{"compound": "intermetallic MnCo₇", "space_group": "Fm3̄m", "system": "-0.5% (110) biaxial strain", "method": "PBEsol+DMFT", "largest lasting magnetic moment of any d shell in the paramagnetic regime [μB]": 2.177, "largest unscreened (instantaneous) d-shell local moment [μB]": 2.811}
{"compound": "LiZrRhPb", "space_group": "F-43m", "method": "TASK", "harmonic average of the effective mass of holes over crystal directions [m₀]": 0.487}
{"compound": "C₆H₁₄N₂O₁₀", "space_group": "P1̄", "method": "rVV10", "remark": "doubtful", "electron effective mass m* [m₀]": 6.14}
{"compound": "intermetallic HfRhPtZn", "space_group": "I4̄m2", "method": "GGA-PBEsol", "calculated VBM–CBM gap [eV]": 0.00}
{"compound": "La₄Ni₆Au₂SiGe₇", "space_group": "I4̄2m", "system": "+1% (001) biaxial strain", "method": "HSE06", "V/N [Å^3/atom]": 17.9}
{"compound": "intermetallic Ta₄Mo", "space_group": "R3̄m", "method": "PET-OMat-S (machine-learned potential)", "frequency of the lowest Γ-point optical mode (negative values denote imaginary frequencies) [1/cm]": 113.1}
{"compound": "cesium rubidium rhodium oxide CsRb₂RhO₄", "space_group": "I4̄m2", "method": "LAK", "total magnetic moment per atom [μB/atom]": 0.25}
{"compound": "GePb₅C₅Sn", "space_group": "Pmm2", "method": "r2SCAN+rVV10", "density of electronic states g(E) within roughly 0.4 eV on either side of the Fermi level [states/eV per atom]": 0.157}
{"compound": "calcium rhodium oxide CaRh₂O₆", "space_group": "P3̄1m", "system": "keeping the SrRh₂O₆ lattice", "method": "SCAN", "total magnetic moment per atom [μB/atom]": 0.44}
{"compound": "hafnium cadmium carbide Hf₃CdC₂", "space_group": "P6₃/mmc", "method": "BEEF-vdW", "E_f [eV per atom]": -0.75}
{"compound": "intermetallic ScNbNi₄Al₂", "space_group": "P6̄m2", "method": "r²SCAN", "E_f [eV per atom]": -0.53}
{"compound": "V2Nb2CN", "space_group": "P3m1", "method": "RPA@r2SCAN", "E_f [eV per atom]": -0.67}